* AuCu3Sn4 in P-3m1, no. 164, neutral vacancy on the Sn sublattice (site 2 of 4), 48-atom host supercell, chemical potentials taken from the elemental phases: r²SCAN ΔE_f 1.5 eV
* Ti2NiZn5 in I4/mmm, (100) surface, 5.7 Å film: r²SCAN DOS within ~0.2 eV of E_F 0.785 states/eV per atom
* TiRh2 in Cmmm: HSE calculated VBM–CBM gap 0.0 eV
* Sr2Au3Bi in Fmmm, no. 69, neutral vacancy on the Au sublattice (site 1 of 2), supercell size: 36 atoms: r²SCAN DOS within ~0.4 eV of E_F 0.271 states/eV per atom
* K2CuNbSe4 in Fddd, no. 70, (010) slab, 16.7 Å thick: r2SCAN+rVV10 electron affinity χ 3.6 eV
* Zr6FeCo5 in Cmmm, (010) surface, 20.0 Å film: HISS calculated VBM–CBM gap 0.0 eV
* InAl4As3Sb2 in Imm2, (010) surface, 8.4 Å film: HSE12s calculated E_g^dir 1.753 eV
* YMnNiGe2 in I-4m2, no. 119, (100) slab, 6.0 Å thick: HSE DOS within ~0.2 eV of E_F 0.344 states/eV per atom, largest atomic spin magnetic moment 4.256 μ_B